Computed values

r2SCAN meta-GGA run on MnBiS2Br in #12 (remark: not the ground state) finished: largest atomic spin magnetic moment = 4.546 Bohr magnetons
DFT (PBEsol) run on WRh3 in P63/mmc, Au substituting for W, 1 in 6 finished: mean density of states in a window of roughly ±0.4 eV centred on E_F = 0.856 states/eV per atom
HSE06 hybrid DFT run on BeHg3Te4(100) in #121, 9.4 Å film finished: mean nearest-neighbour (NN) spacing = 2.549 Å, film thickness t from the outermost nuclear positions = 9.981 Å, shortest interatomic distance d_min = 2.388 Å
DFT (PBEsol) run on Ba2InGa3 in #69, neutral missing gallium atom (site 2 of 2), 24-atom cell, from the pure elements finished: formation enthalpy = 1.5 eV